DFT results

hydroxylated monoclinic HfO2(-111), with 2.3 terminal OH and 2.3 bridging OH per nm², surface O atom (bonded to 3 Hf, and to Hf of the adsorbate; 1.1 Å below the adsorbate-free surface's top heavy atom) beside the adsorbed product of the step O-Hf(C5H5)(NMe2)2* + O → O-Hf(C5H5)(NMe2)(NMeCH2)* + OH (earlier: HfCp(NMe2)3 binds at O-H and loses NMe2 as HNMe2), coverage 0.76 per nm² | r2SCAN+rVV10 (remark: the product may have lower forms) | shortest bond length O-Hf: 2.20 Å | longest bond length O-Hf: 2.32 Å | bond length O-Hf (to the adsorbate): 2.21 Å
low-cristobalite SiO2(101) (single-silanol coverage: 4.9 nm⁻²), band of the rock of CH3 bonded to C (the lower in wavenumber of 2 such; 4 modes per cell) at the reacting site after the step O-H* + Ru(EtCp)(dmpd) → O-Ru(dmpd)* + EtCpH (dmpd = 2,4-dimethylpentadienyl), cell covering 1.6 square nanometres | r2SCAN+rVV10 (remark: the product may have lower forms) | share of the named motion in the band: 58 %